Within r2SCAN, an In atom (bonded to 5 O and 1 H; to 6 O without the defect; 2.35 Å from the defect) at an O vacancy holding one H (charge -1; as H on metal; the missing O was bonded to 3 In and 1 Ga; nearest metals Ga at 1.5 Å, Zn at 1.9 Å, Ga at 2.2 Å, Zn at 3.2 Å and Ga at 3.3 Å) in amorphous form of InGaZnO₄ (remark: not checked against measurements; a learned potential made the glass; metals trap two of the electrons, and in HSE06 such forms are almost never as stable as charge +1; without the cell's charged background, about 0.2 eV higher per unit of positive charge; with the core hole its sign may differ) is found to have an initial-state In 1s core-level binding energy shift relative to the In average in the defect-free film of 0.62 eV and an initial-state ΔBE(In 1s) vs. the same atom without the defect of 0.20 eV.